Simulation summary

Within r²SCAN+rVV10 on rev-vdW-DF2 geometries, an ordered monolayer of the alcohol C8H18O (R-OH → RO* + H*, R = octyl, H* on a surface anion) on unpassivated (0001) face of hexagonal La2O3 (remark: this kind of calculation missed its lab check; at one density or more, includes a rearrangement of the surface) is found to have a packing density with the lowest energy per molecule among 2.99, 3.74 and 4.99 of 3.74 molecules/nm².
Within optB88-vdW on rev-vdW-DF2 geometries, an ordered monolayer of the alcohol C4H10O (R-OH → RO* + H*, R = butyl, H* on a surface anion) on bare MgO(100) (remark: this kind of calculation missed its lab check; at one density or more, protons moved, so the layer isn't quite the equation's product) is found to have a packing density with the lowest energy per molecule among 3.25, 3.79 and 4.55 of 3.25 molecules/nm².